formula & case & functional & remark & log10 of the uptake rate on TiN(100) over that on Si3N4 at 150 °C & log10 of the uptake rate on TiN(100) over that on Si3N4 at 250 °C \\
\hline
clean TiN(100) vs. amorphous Si3N4 (4.3 NH2/nm², 4.3 NH/nm²) & initial uptake of bis(N,N'-diisopropylacetamidinato)manganese with no inhibitor, precursor at 10 Pa & transition-state theory on rev-vdW-DF2//r2SCAN+rVV10 (no better than guessing on published processes) & this method missed its lab check on sticking probabilities; first steps on ideal surfaces, not a film's selectivity; one patch of a glass that a learned potential made; the slab has a lower form; this approach missed its lab check on selectivity; uptake on Si3N4 may be too high; uptake on TiN(100) may be too high & 2.9 & 2.6 \\